{"compound": "MgNTi3(100) slab", "space_group": "Pm-3m", "method": "r²SCAN", "remark": "on the MgTi side of (100), with the saddle 0.40 eV below the gas", "barrier to splitting gaseous H2O in r2SCAN [eV]": 0.00}
{"compound": "Ni3Cu2", "space_group": "C2/m", "system": "(100) surface", "method": "r²SCAN", "remark": "on the NiCu side of (100), with the saddle 0.02 eV below the gas", "barrier to splitting gaseous H2O in r2SCAN [eV]": 0.00}